Crystal; Symmetry; Theory; Result
Ba2AgFeS4; P21/m; r2SCAN+rVV10; "density 4.70 g/cm³; decomposition energy (negative if stable) -27 meV/atom; atomization energy per atom 4.59 eV per atom"
Li2BeSiO4; I-4; derived from r2SCAN and from AFQMC on cohesion (with the RPA's size correction); AFQMC cohesive energy density 0.650 eV/Å³
TlPO₂F₂; P2₁/m, No. 11; rev-vdW-DF2; cell volume per atom 18 Å³ per atom
LiMn₃O₆; C2/m, No. 12; r2SCAN+U; "density 4.15 g/cm³; decomposition energy (negative if stable) 48 meV/atom"